{"compound": "calcium zinc germanide CaZnGe", "space_group": "P6_3/mmc", "method": "DFT-PBEsol", "formation energy from the elements [eV per atom]": -0.56}
{"compound": "Cs2MgMnAg2S4", "space_group": "C222", "method": "DFT-PBEsol", "directionally averaged hole effective mass (harmonic mean) [m_0]": 1.952, "highest spin magnetic moment among all atomic sites [Bohr magnetons]": 4.090, "median energy of optical excitations [eV]": 5.446}